Simulation summary

compound; symmetry; case; functional; remark; net spin on the atom (in its Voronoi cell) [electrons]
diamond cubic Si; Fd-3m; interstitial Ge, charge +1, spin 1/2, about C3v symmetry, nucleus: Si with 4 Si at 2.35 to 2.36 Å, 5.76 Å from the atom with the most spin, mean of 3 alike; PBEsol on HSE06 geometries; "this charge is never the stable one; probably depends on the cell's size"; 0.005